Q: What does ωB97X-D3(BJ) give for the gas-phase reaction HN(CH3)2 + cyclo[OSiH2OSiH2] → CH3N(CH3)SiH2OSiH2OH (second reactant: a molecular model of a siloxane ring of two Si; surface modeled: silica)?
A: The entropy of reaction at 298 K and 1 bar is -125.6 J/(mol K) and the change in zero-point energy on reaction is 1.0 kJ mol⁻¹.

Q: What does ωB97X-D3(BJ) give for the gas-phase reaction WCl5 + SiF(OSiH3)3 → WCl4F + SiCl(OSiH3)3 (second reactant: a molecular model of a fluoride; surface modeled: silica)?
A: The entropy of reaction at 298 K and 1 bar is 26.5 J/(mol K) and the change in zero-point energy on reaction is -1.2 kJ mol⁻¹.

Q: What does ωB97X-D3(BJ) give for the gas-phase ligand exchange Rh(CH2CHCH2)(CO)2 + SiH2Cl2 → RhCl(CO)2 + SiH2ClCH2CHCH2?
A: The entropy of reaction at 298 K and 1 bar is 33.0 J/(mol K) and the change in zero-point energy on reaction is -1.8 kJ mol⁻¹.

Task: estimate the ωB97X-D3(BJ) result for the gas-phase reaction WCl5 + Si(OH)(OSiH3)3 → W(OH)Cl4 + SiCl(OSiH3)3 (second reactant: a molecular model of a lone silanol; surface modeled: silica).
Answer: entropy of reaction at 298 K and 1 bar 16.5 J/(mol K) and change in zero-point energy on reaction -1.2 kJ mol⁻¹

Task: estimate the ωB97X-D3(BJ) result for vapor-phase SiF₂ insertion into a bond of NbF₅ producing Nb(SiF₃)F₄.
Answer: entropy of reaction at 298 K and 1 bar -152.6 J/(mol K) and change in zero-point energy on reaction 8.0 kJ mol⁻¹

Q: What does ωB97X-D3(BJ) give for the gas-phase reaction Si(CH3)3(OCH3) + SiH3NHSiH3 → Si(CH3)3(N(SiH3)2) + CH3OH (second reactant: a molecular model of an imide bridge; surface modeled: silicon nitride)?
A: The entropy of reaction at 298 K and 1 bar is -26.4 J/(mol K) and the change in zero-point energy on reaction is 2.1 kJ mol⁻¹.

Task: estimate the ωB97X-D3(BJ) result for the vapor-phase exchange reaction of HfI₄ with SiH₃N(CH₃)₂ yielding Hf(N(CH₃)₂)I3 and SiH₃I.
Answer: entropy of reaction at 298 K and 1 bar 9.1 J/(mol K) and change in zero-point energy on reaction -1.8 kJ mol⁻¹

Q: What does ωB97X-D3(BJ) give for vapor-phase ligand exchange between MoO₂Cl₂ and SiH₃N(CH₃)₂ giving MoO₂(N(CH₃)₂)Cl and SiH₃Cl?
A: The entropy of reaction at 298 K and 1 bar is -10.6 J/(mol K) and the change in zero-point energy on reaction is -0.3 kJ mol⁻¹.

Q: What does ωB97X-D3(BJ) give for the gas-phase insertion MoF5 + SiCl2 → Mo(SiCl2F)F4?
A: The entropy of reaction at 298 K and 1 bar is -168.1 J/(mol K) and the change in zero-point energy on reaction is 7.2 kJ mol⁻¹.

Task: estimate the ωB97X-D3(BJ) result for the vapor-phase exchange reaction of NbF₅ with SiH₃N(CH₃)₂ yielding Nb(N(CH₃)₂)F₄ and SiH₃F.
Answer: entropy of reaction at 298 K and 1 bar 1.5 J/(mol K) and change in zero-point energy on reaction -0.8 kJ mol⁻¹

Task: estimate the ωB97X-D3(BJ) result for the gas-phase reaction CH3C(O)OH + Si(CH3)(OSiH3)3 → CH4 + Si(OSiH3)3(OC(O)(CH3)) (second reactant: a molecular model of a methyl; surface modeled: a low-k organosilicate).
Answer: entropy of reaction at 298 K and 1 bar -38.0 J/(mol K) and change in zero-point energy on reaction -2.7 kJ mol⁻¹

Task: estimate the ωB97X-D3(BJ) result for the gas-phase abstraction Ru(chd)(CO)3 + NH2 → Ru(cyclo[CH2CHCHCHCHCH])(CO)3 + NH3 (chd: 1,3-cyclohexadiene).
Answer: entropy of reaction at 298 K and 1 bar 19.4 J/(mol K) and change in zero-point energy on reaction 2.7 kJ mol⁻¹

Task: estimate the ωB97X-D3(BJ) result for the gas-phase reaction Al(CH3CH(CH3)O)(CH3)2 + Si(NH2)(OSiH3)3 → Al(CH3)2(NH2) + Si(OSiH3)3(OCH(CH3)2) (second reactant: a molecular model of an amino group on oxide; surface modeled: silicon oxynitride).
Answer: entropy of reaction at 298 K and 1 bar -31.5 J/(mol K) and change in zero-point energy on reaction 1.4 kJ mol⁻¹

Task: estimate the ωB97X-D3(BJ) result for the gas-phase abstraction Mo(PhEt)2 + H → Mo(cyclo[C(CH2CH2)CHCHCHCHCH])(PhEt) + H2 (PhEt: ethylbenzene).
Answer: entropy of reaction at 298 K and 1 bar 30.7 J/(mol K) and change in zero-point energy on reaction -12.7 kJ mol⁻¹

Q: What does ωB97X-D3(BJ) give for the gas-phase silylation Ga(C2H5)3 + SiH4 → Ga(C2H5)2(SiH3) + C2H6?
A: The entropy of reaction at 298 K and 1 bar is 21.3 J/(mol K) and the change in zero-point energy on reaction is 8.9 kJ mol⁻¹.

Q: What does ωB97X-D3(BJ) (ωB97X-V for some structures) give for the gas-phase abstraction Ni(dmap)2 + H → Ni(CH3N(CH3)CHCH(CH3)O)(dmap) + H2 (dmap: 1-dimethylamino-2-propoxide) (remark: spin-contaminated)?
A: The entropy of reaction at 298 K and 1 bar is 55.9 J/(mol K) and the change in zero-point energy on reaction is -15.6 kJ mol⁻¹.

Q: What does ωB97X-D3(BJ) give for the gas-phase reaction SiCl3(CH2CH2CH3) + cyclo[CH2SiH2CH2SiH2] → SiCl2(CH2CH2CH3)(CH2SiH2CH2SiH2Cl) (second reactant: a molecular model of a carbosilane ring of two Si; surface modeled: a low-k organosilicate)?
A: The entropy of reaction at 298 K and 1 bar is -163.8 J/(mol K) and the change in zero-point energy on reaction is 7.6 kJ mol⁻¹.

Q: What does ωB97X-D3(BJ) give for the gas-phase ligand exchange MoO2Br2 + Zn(C2H5)2 → MoO2(C2H5)Br + Zn(C2H5)Br?
A: The entropy of reaction at 298 K and 1 bar is 5.7 J/(mol K) and the change in zero-point energy on reaction is 0.6 kJ mol⁻¹.

Q: What does ωB97X-D3(BJ) give for the abstraction reaction MoO₂I₂ + SiH₃ → MoO₂I + SiH₃I in the gas phase?
A: The entropy of reaction at 298 K and 1 bar is 20.6 J/(mol K) and the change in zero-point energy on reaction is 6.8 kJ mol⁻¹.

Task: estimate the ωB97X-D3(BJ) result for the gas-phase reaction GeCl₄ + HI → GeCl₃I + HCl.
Answer: entropy of reaction at 298 K and 1 bar 10.2 J/(mol K) and change in zero-point energy on reaction 1.8 kJ mol⁻¹

Task: estimate the ωB97X-D3(BJ) result for the gas-phase reaction MoOF4 + Si(OH)3(Si(OH)3) → MoO(Si(OH)3)F3 + SiF(OH)3 (second reactant: a molecular model of an oxygen vacancy, which is an Si-Si bond; surface modeled: silica).
Answer: entropy of reaction at 298 K and 1 bar 26.4 J/(mol K) and change in zero-point energy on reaction -0.7 kJ mol⁻¹

Q: What does ωB97X-D3(BJ) give for the bimolecular gas-phase addition [Nb((CH₃)₃CN)(N(CH₃)₂)3] + NH₃ → [Nb((CH₃)₃CNH)(N(CH₃)₂)3(NH₂)]?
A: The entropy of reaction at 298 K and 1 bar is -159.2 J/(mol K) and the change in zero-point energy on reaction is 10.6 kJ mol⁻¹.

Q: What does ωB97X-D3(BJ) give for vapor-phase SiH₂ insertion into a bond of BCl₃ producing BCl₂SiH₂Cl?
A: The entropy of reaction at 298 K and 1 bar is -137.8 J/(mol K) and the change in zero-point energy on reaction is 16.2 kJ mol⁻¹.

Task: estimate the ωB97X-D3(BJ) result for the gas-phase reaction in which the acetylacetonate complex Ir(acac)(CO)₂ oxidatively adds Si₂H₆ to afford Ir(SiH₃)₂(acac)(CO)₂ (acac: acetylacetonate).
Answer: entropy of reaction at 298 K and 1 bar -153.1 J/(mol K) and change in zero-point energy on reaction 4.3 kJ mol⁻¹